Formula & System & Functional & Remark & Result \\
\hline
reaction between Si(OH)$_{2}$(OSiH$_{3}$)(CH$_{2}$CH$_{3}$) and H$_{3}$PO$_{4}$ in aqueous solution giving Si(OH)$_{2}$(CH$_{2}$CH$_{3}$)(OP(O)(OH)$_{2}$) and SiH$_{3}$(OH) & undissociated molecules at 1 mol/L in pure water, no explicit solvent & ωB97M-V/SMD//B3LYP-D4 & checked against only a few measurements & Δ$_{r}$G(25 °C) 6.6 kJ/mol; reaction electronic energy 1.1 kJ/mol \\
reaction Rh(acac)3* → Rh(CH3C(O)CHC(CH2)O)(acac)2* + H* on Rh(111) precovered with 5.1 H per nm² & 1.57 nm² cell, acac: acetylacetonate & harmonic transition-state theory on RPBE//rev-vdW-DF2 & any barrier to entering the layer is left out; may be too fast, as any rise to the separated fragments isn't counted & log10(reaction probability per collision from the gas) at 300 °C, site blocking by the layer ignored -28.8 \\
gas-phase reaction Al(CH3CH(CH3)O)(CH3)2 + cyclo[OSiH2OSiH2OSiH2OSiH2] → Al(OSiH2OSiH2OSiH2OSiH2CH3)(CH3CH(CH3)O)(CH3) & second reactant: a molecular model of a siloxane ring of four Si; surface modeled: silica & PBE0-D3(BJ)//ωB97X-D3(BJ) & not checked against measurements; the new group bends back onto the metal, which a surface may not allow & 298 K reaction enthalpy -140.5 kJ/mol \\
breaking of the Si–N bond by two molecules of aqueous HF in a Si(OH)$_{3}$-N(SiH$_{3}$)$_{2}$ cluster representing silicon nitride & 3 further explicit waters, etchant at 1 mol/L, its parts already together, associative path & PBE0-D3(BJ)/SMD//B3LYP-D4 & this method missed its lab check & Gibbs free energy of the reactant complex relative to the separated reactants at 25 °C 23.8 kJ/mol; relative Gibbs energy of TS1 (Si-F formation, 25 °C, separated reactants taken as zero) 66.8 kJ/mol; relative free energy ΔG of the adduct IM1 at 25 °C (separated reactants taken as zero) 39.7 kJ/mol; ΔG of the second intermediate vs. separated reactants (adduct, 25 °C) 29.6 kJ/mol; Gibbs free energy of TS3 (H transfer) relative to the separated reactants at 25 °C 56.7 kJ/mol; free energy of adduct intermediate IM3 with respect to the isolated reactants at 25 °C 44.0 kJ/mol \\
HF$_{2}$⁻-mediated Si–Ge bond scission in the SiGe model cluster SiH$_{2}$(OH)-Ge(SiH$_{3}$)$_{3}$ in water & 3 further explicit waters, etchant at 1 mol/L, associative path & PBE0-D3(BJ)/SMD//B3LYP-D4 & this method missed its lab check; no saddle was found, so a constrained structure stands in for it & relative Gibbs energy of TS1 (Si-F formation, 25 °C, separated reactants taken as zero) 67.9 kJ/mol \\
a 3-atom Cu cluster on Si0.5Ge0.5(100)-(2×1), with one H on each dimer atom & lowest form found, unreacted with the surface & rev-vdW-DF2 & the same calculation in r2SCAN+rVV10 missed its lab check; rests on an intact structure that is metastable against reacting with the surface; the flat form isn't level & per-atom energy with the bulk metal as zero 1.35 eV; average energy per atom needed to remove all atoms of the cluster from the surface to vacuum as free atoms 2.25 eV \\
Br$_{2}$/Si(111):H, with each top-layer Si bonded to a single H & coverage 0.87 per nm², intact & ωB97M-V//r2SCAN+rVV10 & not checked against measurements; at best metastable, as a reacted form is lower in r2SCAN+rVV10 & adsorption energy (negative if bound) -0.16 eV \\
SiIN(C(CH3)(NCH(CH3)2))(CH(CH3)2) adsorbed on Si-terminated CoSi2(111) & - & rev-vdW-DF2 & - & d_Si–I of the adsorbed species 2.53 Å \\
reaction IrCp(CO)2* + O* → Ir(CO)2* + cyclo[CH(O)CHCHCHCH]* on Ir(111) & - & rev-vdW-DF2 & the saddle is only one stage's, and another may be higher; DFT didn't follow the whole path & breaking Ir-C bond distance at the TS 2.52 Å; C-O bond length in the transition state (forming bond) 1.44 Å; modulus of the imaginary harmonic frequency of the transition structure on a rigid slab 166 cm^-1; net Bader charge on the adsorbate in the activated complex -0.38 e; ZPVE correction to the forward barrier height 0.02 eV \\
amorphous ZrO2 on amorphous Al2O3 & model's 6 O atoms bonded to four Al in the amorphous Al2O3 in a stack & PBEsol on HSE06 geometries & atoms' shifts narrowly missed their lab check; one small model of the interface; includes this model's interface dipole & average initial-state O 1s core-level shift relative to the mean binding energy inside the amorphous ZrO$_{2}$ 0.14 eV; minimum initial-state O 1s core-level shift relative to the mean line inside the amorphous ZrO$_{2}$ -0.21 eV; O 1s ΔBE_max (initial state, vs. a-ZrO$_{2}$ interior mean) 0.51 eV \\
the gas-phase reaction MoCl5Br → MoCl5 + Br & - & a collision-limit estimate on ωB97M(2)//PBE0-D3(BJ) & not checked against measurements & log₁₀ of the upper-bound high-pressure-limit rate coefficient in s⁻¹ at 200 °C 9.1; log₁₀ of the upper-bound high-pressure-limit rate coefficient in s⁻¹ at 300 °C 10.5; log₁₀ of the upper-bound high-pressure-limit rate coefficient in s⁻¹ at 400 °C 11.4 \\
amorphous indium gallium oxide with an atomic In:Ga ratio of 1:1 & O atom (bonded to 1 In and 2 Ga; 2.39 Å from the defect) at interstitial H (charge -1; as H on metal; nearest metals In at 1.8 Å, Ga at 2.1 Å, In at 2.3 Å, Ga at 3.3 Å and In at 3.4 Å) & r2SCAN & such values missed their lab check; a learned potential made the glass; usually not the lowest form at this charge & oxygen-17 quadrupolar coupling C_Q 5.47 MHz; quadrupolar asymmetry 0.45 \\